DFT results

1. a-InGaZnO4 (cooling rate 270 K/ps), Zn atom (bonded to 5 O and 1 H; to 6 O without the defect; 1.85 Å from the defect) at an O vacancy holding one H (charge +1; as H on metal; the missing O was bonded to 2 In and 2 Zn; nearest metals Zn at 2.0 Å, Zn at 2.0 Å, In at 2.1 Å, Zn at 3.2 Å and Ga at 3.3 Å): r²SCAN (remark: not checked against measurements; a learned potential made the glass; includes a lasting rearrangement of the glass; without the cell's charged background, about 0.2 eV higher per unit of positive charge; with the core hole its sign may differ) Zn 1s XPS binding energy shift (initial-state approximation) referenced to the mean of all Zn sites in the defect-free film 0.29 eV, Zn 1s BE shift (initial state only, same atom, defective minus pristine) 0.47 eV
2. amorphous In-Zn-O with In:Zn = 1:3, Zn atom (bonded to 4 O; 3.49 Å from the defect) at an O vacancy holding one H (charge -1; as H on metal; the missing O was bonded to 1 In and 3 Zn; nearest metals Zn at 1.5 Å, Zn at 2.0 Å, Zn at 2.1 Å, In at 2.1 Å and In at 3.5 Å): r²SCAN (remark: not checked against measurements; a learned potential made the glass; it may ionize in a larger cell; metals trap two of the electrons, and in HSE06 such forms are almost never as stable as charge +1; without the cell's charged background, about 0.2 eV higher per unit of positive charge; with the core hole its sign may differ) Zn 1s XPS binding energy shift (initial-state approximation) referenced to the mean of all Zn sites in the defect-free film -0.23 eV, Zn 1s BE shift (initial state only, same atom, defective minus pristine) -0.02 eV